1. NaInI₄ (Pmn2₁): r2SCAN+rVV10 density 4.27 g/cm³, energy above competing phases 28 meV/atom, cohesive energy 2.47 eV/atom
2. PbSn2Cl6 (P212121): r2SCAN+rVV10 density 4.68 g/cm³, energy above competing phases 2 meV/atom, cohesive energy 3.29 eV/atom
3. NpIr2 (Fd-3m): DFT (r2SCAN) density 19.04 g/cm³, energy above competing phases -106 meV/atom, cohesive energy 6.92 eV/atom, states at Fermi level 1.17 per eV per atom
4. BaSnS₂ (P2₁/c): r2SCAN+rVV10 density 4.62 g/cm³, energy above competing phases -15 meV/atom, cohesive energy 4.49 eV/atom; vs experimental value: density = 4.6298 g/cm³ (monoclinic, from X-ray cell)
5. YbRh2 (Fd-3m): DFT (r2SCAN) density 12.11 g/cm³, energy above competing phases -110 meV/atom, cohesive energy 4.95 eV/atom, states at Fermi level 2.05 per eV per atom
6. Th₂BeAl₂Si (Imm2): DFT (r2SCAN) density 7.25 g/cm³, energy above competing phases 40 meV/atom, cohesive energy 5.14 eV/atom, states at Fermi level 0.20 per eV per atom
7. K₃TlF₄ (Fmm2): DFT (r2SCAN) density 4.20 g/cm³, energy above competing phases 14 meV/atom
8. SrGe₂Br₆ (P2₁2₁2₁): r2SCAN+rVV10 density 3.84 g/cm³, cohesive energy 3.25 eV/atom